DFT results

Calculations on the reaction Si-H* + TaCl5 → Si-TaCl4* + HCl (ligand exchange on a hydrogen-ended surface) on hydrogen-passivated Si(100)-2×1 surface with one H bonded to each dimer Si atom (cell area 1.18 nm²) with transition-state theory on rev-vdW-DF2//r²SCAN+rVV10 (remark: not checked against measurements) yield a log10 of the rate of crossing the barrier in s⁻¹ (from the gas at 1 Torr, per free site, 100 °C) of -6.3, a log10 of the rate of crossing the barrier in s⁻¹ (from the gas at 1 Torr, per free site, 200 °C) of -4.8, a log10 of the rate of crossing the barrier in s⁻¹ (from the gas at 1 Torr, per free site, 300 °C) of -3.7, a log10 of the rate of crossing the barrier in s⁻¹ (from the gas at 1 Torr, per free site, 400 °C) of -3.0, a log10 of the rate constant of crossing the barrier in s⁻¹ (from the adsorbed state, 100 °C) of -3.8 and a log10 of the rate constant of crossing the barrier in s⁻¹ (from the adsorbed state, 200 °C) of -0.3. Calculations on the reaction O-AlEt2* + NH3 → O-AlEt(NH2)* + C2H6 (co-reactant's ligand exchange; following O-H* + AlEt3 → O-AlEt2* + C2H6; the grafted Al is bonded to one O and one OH of the surface) on α-cristobalite SiO2(101) terminated by 4.9 non-geminal single silanol groups per nm² (1.63 nm² supercell) with transition-state theory on RPBE//r²SCAN+rVV10 (remark: r2SCAN+rVV10 missed its lab check on barriers) yield a log10 of the rate of crossing the barrier in s⁻¹ (from the gas at 1 Torr, per free site, 200 °C) of 0.4, a log10 of the rate of crossing the barrier in s⁻¹ (from the gas at 1 Torr, per free site, 300 °C) of 0.7, a log10 of the rate of crossing the barrier in s⁻¹ (from the gas at 1 Torr, per free site, 400 °C) of 1.0, a log10 of the rate constant of crossing the barrier in s⁻¹ (from the adsorbed state, 100 °C) of 0.8, a log10 of the rate constant of crossing the barrier in s⁻¹ (from the adsorbed state, 200 °C) of 3.3 and a log10 of the rate constant of crossing the barrier in s⁻¹ (from the adsorbed state, 300 °C) of 4.9.